Simulation summary

Crystal  Symmetry  Theory  Magnetization M [μB/atom]
Ru4Fe2NiAl7  C2/m  MS-B86bl  0.2
ordered V2NbMo0.5W0.5Te8  Amm2  r2SCAN+rVV10  0.2